Relaxed structures from a DFT study of NH2 adsorbed on Rh(211) precovered with 1.7 (MeCp) per nm²

They can include metastable forms and reference structures, such as a clean host or a free molecule. Learned potentials proposed many of the starting structures, and made any amorphous part.

A slab (C18H23NRh120), relaxed in rev-vdW-DF2 with the first 60 atoms held:
162
Lattice="13.4753 0 0 -2.6951 13.2031 0 0 0 25" pbc="T T F"
Rh 6.738 0 6
Rh -0.27 1.32 6
Rh 6.199 2.641 6
Rh -0.808 3.961 6
Rh 5.66 5.281 6
Rh -1.347 6.601 6
Rh 5.121 7.922 6
Rh -1.887 9.242 6
Rh 4.582 10.562 6
Rh -2.426 11.883 6
Rh 2.156 0.44 6.778
Rh 8.624 1.76 6.778
Rh 1.617 3.081 6.778
Rh 8.085 4.401 6.778
Rh 1.078 5.721 6.778
Rh 7.546 7.042 6.778
Rh 0.539 8.362 6.778
Rh 7.007 9.682 6.778
Rh 0 11.002 6.778
Rh 6.468 12.323 6.778
Rh 11.05 0.88 7.556
Rh 4.043 2.2 7.556
Rh 10.511 3.521 7.556
Rh 3.504 4.841 7.556
Rh 9.972 6.161 7.556
Rh 2.965 7.482 7.556
Rh 9.433 8.802 7.556
Rh 2.426 10.122 7.556
Rh 8.894 11.443 7.556
Rh 1.887 12.763 7.556
Rh 0 0 8.334
Rh 6.468 1.32 8.334
Rh -0.539 2.641 8.334
Rh 5.929 3.961 8.334
Rh -1.078 5.281 8.334
Rh 5.39 6.601 8.334
Rh -1.617 7.922 8.334
Rh 4.851 9.242 8.334
Rh -2.156 10.562 8.334
Rh 4.312 11.883 8.334
Rh 8.894 0.44 9.112
Rh 1.887 1.76 9.112
Rh 8.355 3.081 9.112
Rh 1.347 4.401 9.112
Rh 7.816 5.721 9.112
Rh 0.808 7.042 9.112
Rh 7.277 8.362 9.112
Rh 0.27 9.682 9.112
Rh 6.738 11.002 9.112
Rh -0.269 12.323 9.112
Rh 4.312 0.88 9.89
Rh 10.78 2.2 9.89
Rh 3.773 3.521 9.89
Rh 10.241 4.841 9.89
Rh 3.234 6.161 9.89
Rh 9.702 7.482 9.89
Rh 2.695 8.802 9.89
Rh 9.163 10.122 9.89
Rh 2.156 11.443 9.89
Rh 8.624 12.763 9.89
Rh 6.724 -0.001 10.662
Rh 13.191 1.319 10.663
Rh 6.19 2.635 10.661
Rh 12.651 3.957 10.668
Rh 5.64 5.277 10.661
Rh 12.114 6.594 10.652
Rh 5.102 7.918 10.658
Rh 11.574 9.238 10.65
Rh 4.562 10.564 10.664
Rh 11.028 11.889 10.661
Rh 2.138 0.459 11.423
Rh 8.612 1.745 11.418
Rh 1.604 3.069 11.425
Rh 8.065 4.389 11.399
Rh 1.055 5.716 11.425
Rh 7.526 7.037 11.387
Rh 0.516 8.342 11.416
Rh 6.986 9.69 11.393
Rh -0.031 10.999 11.4
Rh 6.443 12.328 11.423
Rh 11.049 0.871 12.198
Rh 4.047 2.205 12.186
Rh 10.517 3.513 12.2
Rh 3.502 4.846 12.21
Rh 9.97 6.168 12.19
Rh 2.963 7.476 12.186
Rh 9.427 8.81 12.176
Rh 2.432 10.111 12.193
Rh 8.893 11.454 12.227
Rh 1.887 12.778 12.193
Rh 13.469 0.005 13.024
Rh 6.466 1.332 13.038
Rh 12.933 2.63 13.023
Rh 5.927 3.971 13.029
Rh 12.391 5.282 13.037
Rh 5.389 6.605 13.043
Rh 11.848 7.917 13.016
Rh 4.852 9.234 13.034
Rh 11.302 10.567 13.012
Rh 4.305 11.889 13.043
Rh 8.329 3.114 13.681
Rh 1.32 4.389 13.668
Rh 7.793 5.736 13.694
Rh 7.234 8.345 13.684
Rh 0.234 9.7 13.675
Rh 6.72 10.965 13.679
Rh -0.293 12.286 13.669
Rh 8.837 0.436 13.83
Rh 0.739 7.049 13.823
Rh 1.833 1.735 13.901
Rh 3.77 3.502 14.438
Rh 10.177 4.871 14.411
Rh 2.1 11.426 14.398
Rh 4.268 0.83 14.478
Rh 10.719 2.213 14.465
Rh 3.155 6.154 14.465
Rh 9.674 7.462 14.47
Rh 2.622 8.809 14.461
Rh 9.142 10.084 14.464
Rh 8.546 12.727 14.499
C 8.981 0.519 15.988
C 1.808 0.966 15.983
C 1.764 2.397 16.031
C 0.86 7.147 15.98
N 9.818 8.851 15.972
H 0.941 0.313 16.09
H 0.85 2.974 16.181
C 1.896 6.128 16.246
H 7.94 0.321 16.274
C 3.185 0.547 16.317
C 9.588 1.842 16.264
C 3.117 2.903 16.347
H -0.182 6.965 16.265
C 1.51 8.447 16.274
H 10.769 9.042 16.301
H 6.229 10.857 16.256
C 7.333 12.718 16.318
C 3.981 1.726 16.538
H 8.994 2.713 16.546
H 1.635 5.11 16.531
C 11.252 0.222 16.591
C 10.979 1.658 16.57
C 3.135 6.783 16.554
C 2.9 8.233 16.58
H 0.945 9.33 16.579
H 0.711 12.771 16.749
H 9.197 8.694 16.77
H 5.935 2.559 16.927
C 6.95 11.389 16.902
H 11.625 2.397 17.047
H 3.26 3.785 16.982
H 3.995 6.324 17.047
H 4.857 9.037 16.958
H 7.826 10.739 17.042
H 3.541 10.226 17.112
H 9.417 12.989 17.104
H 5.796 0.815 17.265
C 5.264 1.777 17.314
C 3.819 9.178 17.294
H 6.464 11.544 17.885
H 5.059 2.001 18.377
H 3.789 8.993 18.385

A slab (C18H23NRh120), relaxed in rev-vdW-DF2 with the first 60 atoms held:
162
Lattice="13.4753 0 0 -2.6951 13.2031 0 0 0 25" pbc="T T F"
Rh 6.738 0 6
Rh -0.27 1.32 6
Rh 6.199 2.641 6
Rh -0.808 3.961 6
Rh 5.66 5.281 6
Rh -1.347 6.601 6
Rh 5.121 7.922 6
Rh -1.887 9.242 6
Rh 4.582 10.562 6
Rh -2.426 11.883 6
Rh 2.156 0.44 6.778
Rh 8.624 1.76 6.778
Rh 1.617 3.081 6.778
Rh 8.085 4.401 6.778
Rh 1.078 5.721 6.778
Rh 7.546 7.042 6.778
Rh 0.539 8.362 6.778
Rh 7.007 9.682 6.778
Rh 0 11.002 6.778
Rh 6.468 12.323 6.778
Rh 11.05 0.88 7.556
Rh 4.043 2.2 7.556
Rh 10.511 3.521 7.556
Rh 3.504 4.841 7.556
Rh 9.972 6.161 7.556
Rh 2.965 7.482 7.556
Rh 9.433 8.802 7.556
Rh 2.426 10.122 7.556
Rh 8.894 11.443 7.556
Rh 1.887 12.763 7.556
Rh 0 0 8.334
Rh 6.468 1.32 8.334
Rh -0.539 2.641 8.334
Rh 5.929 3.961 8.334
Rh -1.078 5.281 8.334
Rh 5.39 6.601 8.334
Rh -1.617 7.922 8.334
Rh 4.851 9.242 8.334
Rh -2.156 10.562 8.334
Rh 4.312 11.883 8.334
Rh 8.894 0.44 9.112
Rh 1.887 1.76 9.112
Rh 8.355 3.081 9.112
Rh 1.347 4.401 9.112
Rh 7.816 5.721 9.112
Rh 0.808 7.042 9.112
Rh 7.277 8.362 9.112
Rh 0.27 9.682 9.112
Rh 6.738 11.002 9.112
Rh -0.269 12.323 9.112
Rh 4.312 0.88 9.89
Rh 10.78 2.2 9.89
Rh 3.773 3.521 9.89
Rh 10.241 4.841 9.89
Rh 3.234 6.161 9.89
Rh 9.702 7.482 9.89
Rh 2.695 8.802 9.89
Rh 9.163 10.122 9.89
Rh 2.156 11.443 9.89
Rh 8.624 12.763 9.89
Rh 13.191 1.313 10.65
Rh 6.177 2.637 10.657
Rh 12.648 3.966 10.651
Rh 5.64 5.283 10.664
Rh 12.112 6.604 10.659
Rh 5.116 7.92 10.658
Rh 11.576 9.241 10.671
Rh 4.567 10.555 10.666
Rh 11.034 11.872 10.661
Rh 4.024 13.197 10.659
Rh 2.133 0.418 11.416
Rh 8.603 1.755 11.388
Rh 1.585 3.077 11.396
Rh 8.055 4.403 11.398
Rh 1.049 5.747 11.434
Rh 7.531 7.05 11.418
Rh 0.527 8.351 11.43
Rh 6.997 9.67 11.421
Rh -0.014 10.999 11.423
Rh 6.454 12.306 11.394
Rh 11.048 0.873 12.177
Rh 4.047 2.186 12.189
Rh 10.508 3.513 12.191
Rh 3.5 4.858 12.193
Rh 9.972 6.171 12.2
Rh 2.968 7.485 12.184
Rh 9.438 8.809 12.201
Rh 2.428 10.127 12.213
Rh 8.902 11.438 12.228
Rh 1.883 12.758 12.186
Rh 6.47 1.321 13.038
Rh 12.917 2.643 13.011
Rh 5.922 3.955 13.034
Rh 12.384 5.286 13.012
Rh 5.39 6.611 13.034
Rh 11.855 7.919 13.031
Rh 4.855 9.244 13.03
Rh -2.15 10.564 13.035
Rh 4.308 11.89 13.037
Rh 10.772 13.196 13.022
Rh 8.842 0.44 13.683
Rh 1.851 1.777 13.666
Rh 8.332 3.062 13.69
Rh 1.324 4.366 13.665
Rh 7.798 5.682 13.678
Rh 0.248 9.672 13.673
Rh 6.71 11.034 13.685
Rh 7.221 8.355 13.825
Rh -0.338 12.341 13.84
Rh 0.747 7.01 13.95
Rh 3.719 3.506 14.395
Rh 10.182 4.787 14.412
Rh 2.698 8.788 14.434
Rh 4.246 0.9 14.472
Rh 10.742 2.203 14.466
Rh 3.196 6.106 14.475
Rh 9.638 7.437 14.472
Rh 9.094 10.124 14.48
Rh 2.081 11.442 14.461
Rh 8.572 12.788 14.467
N 11.315 0.96 16.001
C 7.348 8.382 15.981
C -0.17 12.467 16.001
H -0.244 4.359 16.105
H 12.133 5.754 16.127
C 0.757 6.282 16.073
C 0.701 7.716 16.069
H -0.223 8.273 16.244
C 3.184 0.561 16.32
H 1.501 1.928 16.339
C 2.169 5.904 16.337
C 8.394 7.37 16.257
H 6.305 8.192 16.257
C 7.979 9.689 16.283
C 0.847 11.426 16.253
H -1.212 12.306 16.302
H 12.236 1.156 16.406
C 2.046 8.262 16.35
C -0.371 5.384 16.493
H 8.157 6.341 16.531
C 2.935 7.109 16.501
H 0.567 10.413 16.534
C 4.577 0.299 16.567
C 9.621 8.044 16.569
C 9.368 9.491 16.598
H 7.399 10.562 16.59
C 2.103 12.057 16.553
H 10.624 0.845 16.746
H 2.416 4.949 16.806
C 2.41 1.7 16.922
H 5.269 1.004 17.031
H 3.019 2.618 16.973
H 3.907 7.167 16.991
H 2.186 9.156 16.965
H 11.308 10.325 17.013
H 2.965 11.582 17.025
H 10.478 7.594 17.075
H 9.964 11.481 17.182
C 10.263 10.436 17.342
H -0.406 5.331 17.598
H 2.101 1.44 17.953
H 10.23 10.223 18.427

A slab (C18H21Rh120), relaxed in rev-vdW-DF2 with the first 60 atoms held:
159
Lattice="13.4753 0 0 -2.6951 13.2031 0 0 0 25" pbc="T T F"
Rh 6.738 0 6
Rh -0.27 1.32 6
Rh 6.199 2.641 6
Rh -0.808 3.961 6
Rh 5.66 5.281 6
Rh -1.347 6.601 6
Rh 5.121 7.922 6
Rh -1.887 9.242 6
Rh 4.582 10.562 6
Rh -2.426 11.883 6
Rh 2.156 0.44 6.778
Rh 8.624 1.76 6.778
Rh 1.617 3.081 6.778
Rh 8.085 4.401 6.778
Rh 1.078 5.721 6.778
Rh 7.546 7.042 6.778
Rh 0.539 8.362 6.778
Rh 7.007 9.682 6.778
Rh 0 11.002 6.778
Rh 6.468 12.323 6.778
Rh 11.05 0.88 7.556
Rh 4.043 2.2 7.556
Rh 10.511 3.521 7.556
Rh 3.504 4.841 7.556
Rh 9.972 6.161 7.556
Rh 2.965 7.482 7.556
Rh 9.433 8.802 7.556
Rh 2.426 10.122 7.556
Rh 8.894 11.443 7.556
Rh 1.887 12.763 7.556
Rh 0 0 8.334
Rh 6.468 1.32 8.334
Rh -0.539 2.641 8.334
Rh 5.929 3.961 8.334
Rh -1.078 5.281 8.334
Rh 5.39 6.601 8.334
Rh -1.617 7.922 8.334
Rh 4.851 9.242 8.334
Rh -2.156 10.562 8.334
Rh 4.312 11.883 8.334
Rh 8.894 0.44 9.112
Rh 1.887 1.76 9.112
Rh 8.355 3.081 9.112
Rh 1.347 4.401 9.112
Rh 7.816 5.721 9.112
Rh 0.808 7.042 9.112
Rh 7.277 8.362 9.112
Rh 0.27 9.682 9.112
Rh 6.738 11.002 9.112
Rh -0.269 12.323 9.112
Rh 4.312 0.88 9.89
Rh 10.78 2.2 9.89
Rh 3.773 3.521 9.89
Rh 10.241 4.841 9.89
Rh 3.234 6.161 9.89
Rh 9.702 7.482 9.89
Rh 2.695 8.802 9.89
Rh 9.163 10.122 9.89
Rh 2.156 11.443 9.89
Rh 8.624 12.763 9.89
Rh 6.722 -0.001 10.662
Rh 13.195 1.32 10.662
Rh 6.189 2.634 10.662
Rh 12.653 3.957 10.669
Rh 5.64 5.276 10.661
Rh 12.115 6.597 10.655
Rh 5.102 7.917 10.659
Rh 11.572 9.237 10.655
Rh 4.561 10.563 10.664
Rh 11.033 11.886 10.662
Rh 2.14 0.459 11.421
Rh 8.609 1.743 11.418
Rh 1.606 3.07 11.426
Rh 8.062 4.385 11.397
Rh 1.055 5.717 11.424
Rh 7.525 7.035 11.383
Rh 0.516 8.343 11.413
Rh 6.983 9.689 11.389
Rh -0.029 10.998 11.398
Rh 6.438 12.33 11.421
Rh 11.047 0.88 12.191
Rh 4.046 2.204 12.186
Rh 10.518 3.501 12.199
Rh 3.502 4.847 12.212
Rh 9.972 6.151 12.176
Rh 2.964 7.476 12.187
Rh 9.425 8.813 12.175
Rh 2.43 10.112 12.193
Rh 8.889 11.47 12.199
Rh 1.885 12.778 12.193
Rh 13.47 0.005 13.023
Rh 6.469 1.33 13.039
Rh 12.934 2.63 13.025
Rh 5.927 3.97 13.029
Rh 12.388 5.282 13.038
Rh 5.389 6.606 13.04
Rh 11.843 7.92 13.034
Rh 4.851 9.231 13.029
Rh 11.298 10.565 13.028
Rh 4.306 11.887 13.043
Rh 8.33 3.111 13.683
Rh 1.32 4.39 13.668
Rh 7.795 5.731 13.693
Rh 7.259 8.349 13.687
Rh 0.229 9.699 13.672
Rh 6.721 10.967 13.675
Rh -0.297 12.287 13.668
Rh 8.842 0.428 13.836
Rh 0.738 7.048 13.819
Rh 1.834 1.735 13.902
Rh 3.77 3.502 14.438
Rh 10.176 4.867 14.411
Rh 9.64 7.471 14.412
Rh 9.114 10.076 14.409
Rh 2.099 11.426 14.397
Rh 4.271 0.83 14.476
Rh 10.718 2.211 14.469
Rh 3.153 6.155 14.467
Rh 2.619 8.809 14.459
Rh 8.558 12.726 14.489
C 9.009 0.47 15.999
C 1.819 0.964 15.987
C 1.766 2.394 16.033
C 0.853 7.149 15.976
H 0.957 0.305 16.095
H 0.849 2.966 16.186
C 1.891 6.133 16.246
H 7.974 0.253 16.289
C 3.198 0.552 16.319
C 9.595 1.802 16.271
C 3.117 2.907 16.348
H -0.191 6.967 16.257
C 1.497 8.451 16.269
H 6.288 10.819 16.27
C 7.382 12.685 16.317
C 3.988 1.736 16.538
H 1.633 5.116 16.534
C 11.29 0.211 16.58
C 10.992 1.643 16.567
H 8.989 2.663 16.557
C 3.127 6.794 16.556
C 2.886 8.243 16.58
H 0.924 9.331 16.57
H 0.73 12.779 16.755
H 5.936 2.586 16.917
C 7.044 11.338 16.886
H 11.626 2.39 17.046
H 3.256 3.792 16.98
H 3.989 6.34 17.049
H 4.84 9.052 16.969
H 7.928 10.685 16.959
H 3.521 10.24 17.107
H 9.469 12.992 17.08
H 5.816 0.841 17.249
C 5.276 1.796 17.305
C 3.799 9.193 17.296
H 6.619 11.458 17.902
H 5.075 2.015 18.37
H 3.761 9.013 18.386
